compound & symmetry & case & experimental value & theory & remark & result \\
\hline
Dy2O3 & Ia-3 & Co on Dy's site, on the 8a site with 6 O neighbours at a mean 2.28 Å, with the pure elements as reservoirs & - & HSE06 hybrid DFT & a hybrid suits this metal reservoir poorly; the guest's 4f shell is frozen; not checked against measurements & formation energy with Fermi level at valence band top (charge -2) 14.34 eV \\
solid Ni(thd)2(C7H18N2) (C7H18N2 has SMILES CN(C)CCCN(C)C) & - & molecular solid, space group P21/c, 4 f.u. per primitive cell, ordered approximation to the disordered crystal & - & PBE0-D4//rev-vdW-DF2 & the same calculation in rev-vdW-DF2 missed its lab check on differences between like compounds & static sublimation energy (no vibrations) 121.8 kJ/mol; sublimation enthalpy at 298 K (estimated as the static energy minus 2RT) 116.9 kJ/mol; D4 dispersion part of the static sublimation energy 148.4 kJ/mol \\
amorphous indium aluminum zinc oxide (In:Al:Zn = 3:1:2 in atomic ratio) with interstitial hydrogen & - & number of atoms: 154, sample index: 1 & - & HISS + transition-state theory with r2SCAN prefactors & a learned potential made the glass; the activation energy is too high, to judge by measurements on In-Ga-Zn oxides & log10 of the defect's diffusivity in cm²/s (charge +1, at 100 °C) -20.0; log10 of the defect's diffusivity in cm²/s (charge +1, at 200 °C) -16.0; log10 of the defect's diffusivity in cm²/s (charge +1, at 300 °C) -13.3; log10 of the defect's diffusivity in cm²/s (charge +1, at 400 °C) -11.4 \\
the reaction MoH2(Cp)* → MoH2* + (Cp)* on Mo/Si-terminated tetragonal MoSi2(110) & - & - & - & RPBE//rev-vdW-DF2 & this method puts whole depositions too far uphill & reaction energy (each species adsorbed separately) 1.63 eV \\
4H-SiC & - & Ta incorporated on the Si sublattice, 4H polytype, charge 0, spin 1/2, on the quasi-cubic site of Si, about C1 symmetry, nucleus: C with 3 Si at 1.85 to 1.86 Å and 1 Ta at 2.08 Å, 2.08 Å from the atom with the most spin & - & HSE06 hybrid DFT & not fully relaxed & isotropic ¹³C hyperfine coupling a -9.71 MHz; axial ¹³C hyperfine coupling b (A∥ = a + 2b) 2.33 MHz; net spin on the atom (in its Voronoi cell) 0.039 electrons; net s spin on the atom (in its PAW sphere) -0.001 electrons; net p spin on the atom (in its PAW sphere) -0.001 electrons \\
diffusion of the pair of substitutional Mn and a vacancy on Ni sites along the Σ5 (310)[001] symmetric tilt grain boundary in CsCl-type NiAl & - & - & - & RPBE & not checked against measurements & segregation energy from the same defect in bulk NiAl (negative if bound) -0.76 eV \\
amorphous In-Zn-O with In:Zn = 1:5 & - & H atom (neighbours In at 1.81 Å (which has 5 O), Zn at 1.81 Å (4 O); nearest O at 2.54 and 2.56 Å) at interstitial H (charge -1; as H on metal; nearest metals In at 1.8 Å, Zn at 1.8 Å, Zn at 2.8 Å, Zn at 2.9 Å and Zn at 3.0 Å) & - & LAK on r2SCAN geometries & such values missed their lab check, which had only other elements; a learned potential made the glass; usually not the lowest form at this charge & quadrupole coupling C_Q of ²H 0.069 MHz; field-gradient asymmetry η 0.12 \\
gas-phase transition state of Sn(CH$_{3}$)$_{4}$ + SiH$_{3}$N(CH$_{3}$)$_{2}$ -> Sn(N(CH$_{3}$)$_{2}$)(CH$_{3}$)$_{3}$ + SiH$_{3}$CH$_{3}$ (ligand exchange) & - & on the singlet surface & - & ωB97X-D3(BJ) & - & magnitude of the imaginary frequency 224 cm-1; total Hirshfeld charge on the first reactant's atoms -0.06 e \\
loss of one H atom from adsorbed CH$_{3}$CH(CH$_{3}$)NCHCHNC(CH$_{3}$)CH$_{3}$ to the Ni(111) surface, leaving CH$_{3}$CH(CH$_{3}$)NCHCNC(CH$_{3}$)CH$_{3}$* and H* & - & - & - & harmonic transition-state theory on RPBE//rev-vdW-DF2 & - & log10 of the forward rate constant in s⁻¹ (200 °C) 10.0; log10 of the forward rate constant in s⁻¹ (300 °C) 10.6; log10 of the forward rate constant in s⁻¹ (400 °C) 11.0; log10 of the backward rate constant in s⁻¹ (300 °C, per site at unit coverages) 7.6 \\
tetragonal ordered AlSb$_{0.5}$As$_{0.5}$ & P$\bar{4}$m2 & Ni incorporated on the Al sublattice, ordered phase of the alloy & - & r2SCAN+rVV10 with HSE06 band edges & spin-orbit coupling matters here, and is left out; less sure for a partly filled d or f shell; this method missed its lab check & transition level above valence band (+1/0) 0.15 eV; transition level below conduction band (+1/0) 1.18 eV; transition level above valence band (0/-1) 0.56 eV; transition level below conduction band (0/-1) 0.78 eV \\
B1 MgO & - & pair made of a H interstitial defect and Ga incorporated on the Mg sublattice, lowest formation energy configuration for each q & - & HSE06 hybrid DFT & the pair may not be bound; not checked against measurements & transition level above the valence band top at a hydrostatic volume change of -1.5% (+2/0) 4.166 eV; transition level above the valence band top at a hydrostatic volume change of +1.5% (+2/0) 4.069 eV; transition level above the valence band top at -2% biaxial strain in the (001) plane in the most favourable orientation (+2/0) 4.113 eV; transition level above the valence band top at -1% strain under uniaxial stress along [110] in the most favourable orientation (+2/0) 4.103 eV; transition level above the valence band top at +1% strain under uniaxial stress along [110] in the most favourable orientation (+2/0) 4.049 eV \\
zinc-blende ZnS & F$\bar{4}$3m & Sc incorporated on the Zn sublattice, overall spin moment 0 μB when the defect charge is +1, 1 μB when it is 0 & ZnS (phase not stated): defect level below the conduction band 0.35 eV (for Sc, donor, Zn site), defect level below the conduction band 0.35 eV (for Sc, donor, on Zn site) & HISS & this method missed its lab check & transition level above valence band (+1/0) 3.18 eV; transition level below conduction band (+1/0) 0.74 eV \\
loss of one H atom from adsorbed CH$_{3}$ to the Rh(100) surface, leaving CH$_{2}$* and H* & - & - & - & r2SCAN+rVV10//rev-vdW-DF2 & the same calculation in rev-vdW-DF2 missed its lab check & activation barrier from the adsorbed reactant 0.34 eV \\
one Cs atom on free-standing pristine monolayer GaSe & - & - & - & HSE06+rVV10 on r2SCAN+rVV10 geometries & the same calculation in r2SCAN+rVV10 missed its lab check & binding energy (at its deepest site, against the free atom, positive if bound) 1.26 eV \\
[Pb(C$_{3}$H$_{4}$N$_{2}$)$_{2}$(H$_{2}$O)$_{2}$]2+ in water & - & distorted seesaw, singlet, ligand bound by 2 ring N, protonated at ring N ×2; ligand, in any protonation state: imidazole & - & ωB97M-V/SMD//B3LYP-D4 with no outer waters & - & intrinsic atomic orbital charge on Pb 1.26 e; mean intrinsic atomic orbital charge per imidazole ligand 0.26 e; mean intrinsic atomic orbital charge per water ligand 0.11 e; intrinsic atomic orbital charge on the most positive H 0.426 e \\
substitutional Al–Se vacancy complex, with Al at the W site, in freestanding monolayer 2H-WSe$_{2}$ & - & - & - & rev-vdW-DF2 & not checked against measurements & binding energy (positive if they attract) (between neutral defects) 1.08 eV \\
BH3 adsorbed on Ru(0001) precovered with 1.3 hfac per nm² & - & 1.59 nm² cell, hfac: hexafluoroacetylacetonate & - & r2SCAN+rVV10//rev-vdW-DF2 & the same calculation in rev-vdW-DF2 missed its lab check on clean surfaces; the clean surface's cell may differ in width & change in adsorption energy from the clean surface (positive if weaker) -0.06 eV \\
interstitial-type O defect near the boundary of non-crystalline Al$_{2}$O$_{3}$ on non-crystalline SiO$_{2}$ & - & in amorphous Al$_{2}$O$_{3}$, 2.0 Å away from interface 1, relaxed coordination 1 × Al + 1 × O in charge state +1 and 3 × Al in charge state -2 & - & HSE06 hybrid DFT & one site in one model; a metastable level; includes a wider rearrangement of the stack; not converged with the cell's size; its depth differs with its charge; this method missed its lab check; includes rebonding & mass-weighted displacement ΔQ between the charge states (0/-1) 18.3 amu^½ Å \\
β-ZrF$_{4}$(100) bearing one additional ZrF$_{4}$ unit & - & reaction Zr(tfac)4* → Zr(tfac)4(g) (tfac = trifluoroacetylacetonate) at the added Zr atom (originally bonded to 6 F), 1.54 nm² surface cell & - & rev-vdW-DF2//r2SCAN+rVV10 & not checked against measurements; a state may be metastable; crowded by its periodic images & desorption energy of the etch product 1.38 eV \\
cubic diamond (C) & - & substitutional In, charge 0, spin 1/2, about C3v symmetry, nucleus: C with 3 C at 1.49 to 1.51 Å and 1 In at 1.89 Å, 3.11 Å from the atom with the most spin, mean of 3 alike & - & r2SCAN on HSE06 geometries & in a test radical the isotropic part was over 25% off the all-electron value & isotropic ¹³C hyperfine coupling a 3.75 MHz; axial ¹³C hyperfine coupling b (A∥ = a + 2b) 5.65 MHz \\
fluorinated monoclinic HfO$_{2}$($\bar{1}$11) with a surface F density of 18.3 × 10¹⁴ cm⁻² & - & surface Hf atom (bonded to 3 O and 4 F, and to F of the adsorbate; 2.2 Å below the adsorbate-free surface's top heavy atom) beside intact adsorbed hexafluorobutadiene, areal coverage of 0.76 per square nanometer & - & r2SCAN ΔSCF on r2SCAN+rVV10 geometries & its lab check passed, but had no case like this; the surface is metastable, as it has a lower form; less sure, as electrons probably drifted into a level that the hole pulls down; less sure for a transition metal in a compound & core-level Hf 4f7/2 binding-energy shift (relative to the substrate's own line) 1.00 eV; final-state (screening) part of the Hf 4f7/2 shift (relative to the substrate's own line) 0.23 eV \\
unpassivated Ge(111)-2×2 surface with germanium adatoms & - & neutral S atom on Ge's site, 1.66 nm² surface cell & - & RPBE//r2SCAN+rVV10 & r2SCAN+rVV10 missed its lab check & segregation energy from the sixth atomic layer to the top atomic layer (a threefold site) (negative if favourable) -1.87 eV; segregation energy from the sixth atomic layer to the third atomic layer (negative if favourable) -1.16 eV \\
gaseous IrClBr3 & - & name: tribromochloroiridium & - & G0W0@ωB97X-D3(BJ)//ωB97X-D3(BJ) & not checked against measurements; a ground state's spin is unsure & binding energy of occupied level 13 (counted from the highest, with levels of like energy grouped) 13.8 eV; binding energy of occupied level 14 (counted from the highest, with levels of like energy grouped) 14.2 eV; binding energy of occupied level 15 (counted from the highest, with levels of like energy grouped) 14.5 eV; binding energy of occupied level 16 (counted from the highest, with levels of like energy grouped) 14.8 eV; binding energy of occupied level 17 (counted from the highest, with levels of like energy grouped) 24.4 eV; binding energy of occupied level 18 (counted from the highest, with levels of like energy grouped) 24.7 eV \\
short-circuited stack of SrO-terminated SrRuO$_{3}$(001) bottom electrode, tetragonal P4mm BaTiO$_{3}$ (001) film and Pd(001) top electrode & - & N = 17 cation planes, TiO$_{2}$ termination, cubic-perovskite SrRuO$_{3}$ and fcc Pd strained into registry with the film, abrupt monodomain model, P down obtained spontaneously from P up & - & r2SCAN+rVV10 & the same calculation in HSE06 missed its lab check; sensitive to spin; a band edge is near the Fermi level in r2SCAN+rVV10, so carriers may spill into the film & electron barrier (interface that the polarization points away from) 0.50 eV; electron barrier (interface that the polarization points toward) 0.21 eV; hole barrier (interface that the polarization points away from) 1.73 eV; hole barrier (interface that the polarization points toward) 2.01 eV \\
solid Re(C6H5O)(CO)3 (C6H5O has SMILES [O-]C=C1C=CC=C1) & - & molecular solid crystallizing in P21/c, primitive cell containing 4 formula units & - & r2SCAN+rVV10//rev-vdW-DF2 & the same calculation in rev-vdW-DF2 missed its lab check on differences between like compounds; melting and decomposition are ignored & log10 of the vapor pressure in Pa (25 °C) -3.1; log10 of the vapor pressure in Pa (50 °C) -1.6; log10 of the vapor pressure in Pa (100 °C) 0.8; log10 of the vapor pressure in Pa (150 °C) 2.6; sublimation temperature at a vapor pressure of 1 Torr 408 K \\
In on Si's site near the interface of pseudomorphic Si0.75Ge0.25 on Si(001) & - & z = 3.4 Å into Si, with z = 0 at interface 1 & - & HISS & one site in one model; shallow levels aren't counted & stable charge across the gap of Si0.75Ge0.25 -1 e \\
NbAl3 & I4/mmm & Mn on Al's site, the lowest of the inequivalent sites, rich limits set by the pure elements or spontaneous vacancies, ignoring other compounds & - & PBEsol on r2SCAN geometries & not checked against measurements & solution energy (Nb-rich, Mn from bulk Mn) 0.62 eV; solution energy (Al-rich, Mn from bulk Mn) 1.19 eV \\
In-La co-doped h-BN-like AlN (12.5% In, 12.5% La of cation sites), constrained to be planar & - & cell and ions relaxed to zero stress, single Al$_{36}$In$_{6}$La$_{6}$N$_{48}$ SQS cell & - & r2SCAN+rVV10 & - & effective coordination number of Al 3.9; mean bond length of Al 1.936 Å; effective coordination number of La 4.4; mean bond length of La 2.353 Å; effective coordination number of In 4.5; mean bond length of In 2.179 Å \\
aq. HO$_{2}$⁻ oxidation of Ge(OH)F$_{2}$-SiH$_{3}$ (Ge-Si bond, cluster model for SiGe) & - & microsolvated by 3 additional H2O, c(etchant) = 1 mol/L, oxidation in multiple steps & - & ωB97M-V/SMD//B3LYP-D4 & this method missed its lab check; the change with temperature is unreliable; ωB97M-V's barriers for Ge and SiGe are far above those from measured etch rates & Gibbs energy barrier at 80 °C (largest rise from the reactants or any minimum reached first, even off the path) 83.9 kJ/mol; log10 of the Eyring rate per bond in s⁻¹ (80 °C, 1 mol/L of etchant) 0.5 \\
2D Ga$_{2}$S$_{3}$ monolayer of the α-In$_{2}$Se$_{3}$ structure type & - & in a form with sixfold metals and the middle anion off-centre, on its own relaxed lattice & - & DFT-LDA & not checked against measurements & energy relative to the polar form 118.28 meV per 5-atom cell \\
(0001) slab in vacuum with 7 cation layers cleaved from bulk wurtzite AlN (space group P6_3mc) & - & 2×2 cell, 3 pairs of OH⁻ (+ face) and H⁺ (− face), 1 Al → Sc per 33 Å² cell, dopants in the outermost cation plane at the − face & - & one-shot HSE06 on r2SCAN+rVV10 orbitals and geometries & not checked against measurements & solution energy (taking up rock-salt ScN and giving off wurtzite AlN) 1.514 eV per Sc \\
rutile TiO$_{2}$ supercell of 16 formula units with 1 Ti replaced by Zn and another 1 Zn added interstitially & - & space group Cm, lowest-energy configuration sampled, fully relaxed at zero pressure, a ≤ b in the parent rutile frame & - & DFT-LDA & not checked against measurements; the rutile cell can't hold a distortion that may lower it; undoped rutile TiO2 comes out much too soft; includes local shifts around the defects & mean polar displacement of Ti along a 0.031 Å; mean polar displacement of Ti along b 0.011 Å; mean polar displacement of Ti along c 0.000 Å; ionic polarization from formal charges 2.5 μC/cm² \\